At the LC-ωPBE-D3(BJ)/SMD//B3LYP-D4 level, the aqueous reaction of water with the GeO<sub>2</sub> model cluster Ge(OH)<sub>3</sub>-OGeH<sub>3</sub> that breaks the Ge–O bond (model with 3 extra explicit waters, reacting associatively in pure water) (remark: this method missed its lab check; in ωB97M-V/SMD it lies below a neighboring minimum, so is no barrier from that side) shows a ΔG‡(TS1) vs. separated reactants (Ge–O formation, 25 °C) of 38.0 kJ/mol, a Gibbs free energy of TS2 (2 H transfers) relative to the separated reactants at 25 °C of 65.0 kJ/mol and a G<sub>rel</sub> of the 3rd TS (H transfer, T = 25 °C, zero at separated reactants) of 61.5 kJ/mol.

At the TASK level, ZrNiAl-type HfRuP (remark: not checked against measurements; the lattice has imaginary phonons at 295 K in one or more functionals) shows a Sharvin conductance per unit area through the (0001) plane of 0.688 ×10¹⁵ S/m², a Sharvin conductance per unit area through the (10-10) plane of 0.269 ×10¹⁵ S/m², a Sharvin conductance per unit area through the (11-20) plane of 0.270 ×10¹⁵ S/m², a Sharvin conductance per unit area through the (10-11) plane of 0.605 ×10¹⁵ S/m² and a ballistic conductance per area, mean over all planes of 0.451 ×10¹⁵ S/m².

According to r2SCAN meta-GGA, a stack of amorphous Al2O3 between W(110) electrodes with 6.2 more O per nm² (remark: one small model of the interface) has a ΔN<sub>Bader</sub>/A of the electrode (positive for electrons gained) of -7.56 per nm².

At the RPBE level, Cu diffusion along the (21-31) twin boundary in hcp Ru (remark: the same calculation in r2SCAN missed its lab check) shows an energy penalty for substitutional occupancy by Cu relative to its most stable state there of 0.00 eV, a substitutional copper–ruthenium vacancy pair energy relative to the most stable copper state there of 1.21 eV and a ΔE of the Cu interstitial or interstitialcy vs. the most stable Cu configuration there of 1.15 eV.

According to r2SCAN meta-GGA, a Cu<sub>C</sub> center in cubic diamond (C) (most stable geometry for each charge state) has a relaxation volume in charge state 0 of 9.0 Å3, a slope of the defect formation energy versus biaxial strain in the (001) plane (tensile positive) for charge state 0 of -453 meV/% and a strain derivative of the defect formation energy under uniaxial tension along [110], charge state 0 of -224 meV/%.

At the r2SCAN meta-GGA level, cleavage on the (311) plane of CaF2 [Fm-3m] (fluorite-type structure, a corrugated cut whose sides interlock by 0.82 Å, with F outermost on both sides) (remark: this cut was chosen for its relaxed work, and a flat one may break fewer bonds) shows a traction at a rigid opening displacement of 0.15 Å of 8.48 GPa, a traction at a rigid opening displacement of 0.3 Å of 12.8 GPa, a traction at a rigid opening displacement of 0.45 Å of 14.6 GPa, a traction at a rigid opening displacement of 0.53 Å of 14.8 GPa, a traction at a rigid opening displacement of 0.6 Å of 14.7 GPa and a traction at a rigid opening displacement of 0.8 Å of 13.7 GPa.

According to ωB97M-V//ωB97X-D3(BJ), the gas-phase dissociative electron attachment e⁻ + SnMe3(tBu) → SnMe3⁻ + tBu (remark: not checked against measurements) has a reaction threshold energy from thermochemistry at 0 K of 1.03 eV.

According to r2SCAN + Landauer transport, the (22-43) symmetric tilt grain boundary about the [1-100] axis in hcp Os (remark: this method missed its lab check) has a specific resistance (resistance × area) of 0.835 fΩ m², an electron reflection coefficient R (mean) of 52.6 % and a conductance per area from the Landauer formula of 0.6291 ×10¹⁵ S/m².

At the r2SCAN meta-GGA level, non-polar orthorhombic HfO<sub>2</sub> (space group Pbcn) co-doped with 6.25 cat.% Y and 6.25 cat.% Nb (stress-free, Hf<sub>28</sub>Y<sub>2</sub>Nb<sub>2</sub>O<sub>64</sub> SQS supercell, one configuration) (remark: not checked against measurements) shows an energy referenced to the polar Pca21 structure of 18.8 meV per formula unit.

At the LAK ΔSCF on r2SCAN geometries level, a Ga atom (with a share of the trapped electrons; neighbours O at 1.88, 1.90, 1.98 and 2.01 Å; nearest metal In at 2.62 Å; 4.37 Å from the defect) at interstitial H (charge -1; as a hydroxyl; nearest metals Ga at 2.2 Å, In at 2.5 Å, Zn at 2.6 Å, Ga at 2.7 Å and Ga at 2.8 Å) in amorphous InGaZnO<sub>4</sub> quenched at 3 K/ps (remark: not checked against measurements; a learned potential made the glass; it may ionize in a larger cell; metals trap two of the electrons, and in HSE06 such forms are almost never as stable as charge +1; includes a lasting rearrangement of the glass; without the cell's charged background, about 0.2 eV higher per unit of positive charge) shows a Ga 2p XPS binding energy shift vs. the mean over Ga atoms in the defect-free film of -0.26 eV.

According to ωB97M-V//ωB97X-D3(BJ), gaseous AlMe(CH2SiMe3) (name: methyl(trimethylsilylmethyl)aluminium) (remark: not checked against measurements) has an adiabatic electron affinity of 1.09 eV.

According to HSE06 hybrid DFT, a Zr<sub>Hf</sub> center in CdI2-type HfS<sub>2</sub> has a single stable charge state of the dopant of 0.00 e.

At the ωB97X-D3(BJ) level, the transition state of the gas-phase reaction Si(CH3)3(OCH3) + Si(OOH)(OSiH3)3 → Si(CH3)3(OOSi(OSiH3)3) + CH3OH (singlet path; second reactant: a molecular model of a hydroperoxide; surface modeled: silica) shows an interatomic distance R(Si-O) of the cleaving bond of 1.86 Å, a MBO(Si–O) for the breaking bond of 0.67, an interatomic distance R(H-O) of the cleaving bond of 1.58 Å, a MBO(H–O) for the breaking bond of 0.13, a r(Si–O) for the bond being formed of 2.16 Å and a Mayer bond order (MBO) of the Si–O bond being formed of 0.42.

According to r2SCAN with HSE06 band edges, a Cr<sub>Zr</sub> center in m-ZrO<sub>2</sub> (remark: less sure for a partly filled d or f shell; the host's gap may be too narrow; this method missed its lab check) has an ε(2+/1+) − E<sub>v</sub> of 0.99 eV, an E<sub>c</sub> − ε(2+/1+) of 4.22 eV, an ε(1+/0) − E<sub>v</sub> of 1.32 eV, an E<sub>c</sub> − ε(1+/0) of 3.88 eV, an ε(0/1-) − E<sub>v</sub> of 1.92 eV and an E<sub>c</sub> − ε(0/1-) of 3.29 eV.

At the r2SCAN with semicore states level, an In atom (bonded to 6 O at 2.11 to 2.47 Å) in amorphous indium gallium zinc oxide with an atomic ratio of In:Ga:Zn = 3:1:1 (defect-free, melt-quenched sample 3) (remark: such values missed their lab check, which had only other elements; a learned potential made the glass) shows a QCC C_Q for In-115 of 356 MHz.

According to HSE06 ΔSCF on r2SCAN+rVV10 geometries, a C atom (in C7H15N2, which has no bond to the surface; bonded to 3 H and N; one of 2 alike) of reacted N,N'-dimethyl-2,4-pentanediimine (enamine) (turned into C7H15N2 (with H from the slab, with no bond to the surface)) on α-cristobalite SiO2(101) with 4.9 single silanols per nm² (coverage 0.61 per nm²) (remark: its lab check passed, but had no case like this; other products may be lower) has a C 1s binding energy (referenced to the vacuum level of the adsorbate-free surface, calibrated to one measured line) of 291.78 eV.

According to DFT-LDA, Pca2₁ ZrO<sub>2</sub> with 6.25% Ti on the cation sites (stress-free, Zr<sub>30</sub>Ti<sub>2</sub>O<sub>64</sub> SQS supercell, one configuration) (remark: not checked against measurements) has a unit-cell dimension a of 5.201 Å, a unit-cell parameter b of 4.995 Å and a cell parameter c of 5.015 Å.

According to HSE06 hybrid DFT, a Ru<sub>C</sub> center in 4H-SiC [P6<sub>3</sub>mc, hexagonal] (at the 2a Wyckoff position, CN = 4 (Si), d<sub>avg</sub> = 1.89 Å, Δμ<sub>i</sub> = 0 for all exchanged species, referenced to the pure elements) (remark: a hybrid suits this metal reservoir poorly; not checked against measurements) has an E<sub>form</sub> (E<sub>F</sub> at midgap) of 4.88 eV, a lowest-formation-energy charge state at midgap of 0.00 e, an energy of formation for net charge +2 with the electron chemical potential at the VBM of 3.38 eV, an energy of formation for net charge +1 with the electron chemical potential at the VBM of 3.93 eV, an energy of formation for net charge 0 with the electron chemical potential at the VBM of 4.88 eV and an energy of formation for net charge -1 with the electron chemical potential at the VBM of 7.71 eV.

According to r2SCAN-D4//ωB97X-D3(BJ), dissociative ionization of gaseous ZnCl(O<sub>2</sub>CH) by electron impact to give ZnCl, rearranged O<sub>2</sub>CH⁺ and 2 outgoing electrons (remark: not checked against measurements) has a reaction threshold energy from thermochemistry at 0 K of 11.91 eV.

At the r2SCAN+rVV10 level, orthorhombic antipolar HfO<sub>2</sub> (space group No. 61, Pbca) containing cadmium on 3.12% of its cation sites and charge-balancing oxygen vacancies on 1.56% of its O sites (stress-free, Hf<sub>31</sub>CdO<sub>63</sub> SQS supercell, one configuration) (remark: not checked against measurements) shows an energy referenced to the polar Pca21 structure of -17.8 meV per formula unit.

At the DFT (PBEsol) level, Sn-substituted anatase TiO<sub>2</sub> (7 Sn on Ti sites per 8 formula units) (one quasirandom arrangement, vanishing stress tensor, sp. gr. P-42m, ideal anatase crystal axes labeled so that a ≤ b) (remark: the same calculation in PBEsol on the r2SCAN+rVV10 structure missed its lab check) shows an optical relative permittivity parallel to a of 4.39, an optical dielectric constant along the b axis of 4.39 and a clamped-ion dielectric constant in the c direction of 4.46.

According to DFT (PBEsol), the Ru_2 cluster on Mo(110) with a 1/2 ML (2×1) O overlayer in threefold hollows (lowest-energy configuration found, surface reaction allowed) (remark: the same calculation in r2SCAN+rVV10 missed its lab check; may include a change of the surface itself; it reacts with the surface, and a lower structure may well be missing) has an energy released per atom when isolated adatoms aggregate into the cluster (positive if exothermic) of 0.60 eV, an energy per atom above the bulk-metal reference of 1.36 eV and an E<sub>bind</sub> per atom, free-atom reference (positive = stable) of 6.40 eV.

According to CCSD(T)//PBE0-D3(BJ), the gas-phase reaction InMe2Cl + H2O → InMe2(OH) + HCl (remark: not checked against measurements) has a reaction enthalpy change, ΔH<sub>rxn</sub> (298 K) of 91.3 kJ/mol.

At the harmonic transition-state theory on optB88-vdW//rev-vdW-DF2 level, *CH<sub>2</sub>C + *O → *CHC + *OH on Pt(111) (remark: the same calculation in rev-vdW-DF2 missed its lab check on barriers) shows a common logarithm of the rate constant of the forward reaction in s⁻¹ per site, at 200 °C and unit coverages of -1.2, a common logarithm of the rate constant of the forward reaction in s⁻¹ per site, at 300 °C and unit coverages of 1.3, a common logarithm of the rate constant of the forward reaction in s⁻¹ per site, at 400 °C and unit coverages of 3.1 and a log10 k<sub>b</sub> (s⁻¹ per site, unit coverages) at 300 °C of 8.6.

At the HSE06 hybrid DFT level, a La<sub>Al</sub> center in sapphire (Al<sub>2</sub>O<sub>3</sub>) (charge +1, spin 1/2, about C1 symmetry, nucleus: La with 10 O at 2.14 to 3.05 Å, part of the defect, 4.12 Å from the atom with the most spin) shows a Voronoi spin population of the atom of 0.030 electrons, a l = 0 projected spin population in the atom's PAW sphere of 0.003 electrons, an atomic p spin population ρ<sub>p</sub> (PAW sphere) of 0.020 electrons, a d-projected spin magnetization within the atom's PAW sphere of 0.008 electrons and a f-projected spin magnetization within the atom's PAW sphere of 0.002 electrons.

According to r2SCAN+rVV10//PBE0-D3(BJ), the gas-phase reaction Pt(MeCp)(CH3)3 → Pt(MeCp)(CH3) + C2H6 (remark: not checked against measurements; a ground state's spin is unsure) has a molar enthalpy of reaction at 298 K of 100.7 kJ/mol.

According to r2SCAN ΔSCF, an O atom (of a hydroxyl; neighbours Ga at 1.88 Å (which has 4 O), Ga at 2.00 Å (5 O); H at 0.975 Å; 0.97 Å from the defect) at interstitial H (charge -1; as a hydroxyl; nearest metals Ga at 2.4 Å, Ga at 2.6 Å, Ga at 2.6 Å, Ga at 2.8 Å and Zn at 2.8 Å) in amorphous GaZnO_x (Ga/Zn = 5/1) (remark: a learned potential made the glass; it may ionize in a larger cell; metals trap two of the electrons, and in HSE06 such forms are almost never as stable as charge +1; includes a lasting rearrangement of the glass; without the cell's charged background, about 0.2 eV higher per unit of positive charge) has an O 1s XPS binding energy shift vs. the mean over O atoms in the defect-free film of 1.57 eV.

According to harmonic transition-state theory on r2SCAN+rVV10//rev-vdW-DF2, CH<sub>3</sub>C(O)CHC(CH<sub>2</sub>)O* → CH<sub>3</sub>C(O)CHCCH<sub>2</sub>* + O* on Al/Sc-terminated Al<sub>3</sub>Sc(111) (remark: the same calculation in rev-vdW-DF2 missed its lab check on barriers) has a decadic logarithm of the forward rate coefficient in s⁻¹ at 200 °C of 8.1, a decadic logarithm of the forward rate coefficient in s⁻¹ at 300 °C of 8.8, a decadic logarithm of the forward rate coefficient in s⁻¹ at 400 °C of 9.2 and a log10 k<sub>b</sub> (s⁻¹ per site, unit coverages) at 300 °C of -4.7.

At the HSE06 on r2SCAN+rVV10 geometries level, ML NbOCl<sub>2</sub> (structure type: NbOI<sub>2</sub>) (at +4% strain along the metal-oxygen chain axis with the other axis held, relaxed from a polar start) (remark: not checked against measurements) shows a computed bandgap of 2.23 eV.

At the PBEsol ΔSCF on r2SCAN geometries level, a Mo<sub>i</sub> center in zinc-blende GaAs [F-43m, cubic] (charge 0, atom: Ga with 4 As at 2.41 to 2.50 Å and 1 Mo at 2.56 Å, 2.6 Å from the defect) (remark: such values missed their lab check, which had only other elements; one k-point can split like atoms by about 0.3 eV) shows a binding-energy shift of the Ga 2p photoemission peak from its position in the defect-free material of -0.17 eV.

According to r2SCAN+rVV10, a freestanding HfO<sub>2</sub> membrane with (101) faces and 5 cation layers, derived from the polar oIII polymorph (Pca2_1) (polar along c, both faces bare) (remark: not checked against measurements; it may have no barrier to the lower form; only metastable; the k-mesh can miss a band edge) has an electron affinity from the bulk CBM at the positive polar surface of 1.27 eV and an E<sub>ea</sub> relative to the bulk conduction-band edge (negatively polarised face) of 2.47 eV.

At the r2SCAN meta-GGA level, PtPb2 [I4/mcm] (r2SCAN structure) shows a ρ₀λ product along a (constant mean free path approximation) of 11.8 ×10⁻¹⁶ Ω m², a ρ₀λ product along c (constant mean free path approximation) of 19.7 ×10⁻¹⁶ Ω m² and a ρ<sub>0λ</sub> from the directionally averaged conductivity in the constant-mean-free-path approximation of 13.6 ×10⁻¹⁶ Ω m².